1. nickel tin antimonide (Ni2SnSb) (space group R-3m): DFT (r2SCAN) (remark: doubtful: it relaxed to a cell whose proportions differ from the given one's by over 8%) formation energy 0.12 eV atom⁻¹
2. lithium tin selenide (Li2SnSe3) (space group Imm2): DFT (LDA) formation energy -0.80 eV atom⁻¹
3. ordered InP0.6As0.4 (space group C2): PET-OMAD-S (machine-learned potential) formation energy -0.20 eV atom⁻¹
4. ScB4N5 (space group I-4m2): DFT (PBEsol) formation energy -1.02 eV atom⁻¹
5. LiThNTe (space group R-3m): optB88-vdW formation energy -1.58 eV atom⁻¹
6. Sn2TeSe2S4 (space group C2): r2SCAN+D3(BJ) formation energy -0.35 eV atom⁻¹
7. MnAlSn intermetallic (space group I4mm): DFT (LDA) formation energy 0.08 eV atom⁻¹
8. ordered Cu2FeSi0.5Ge0.5S4 (space group Pm): hybrid DFT (HSE06) formation energy -0.63 eV atom⁻¹